Computed values

We ran HSE06+D3(BJ) on PtSSe3V in Pm, no. 6 and found that its magnetic moment is 0.17 μB per atom.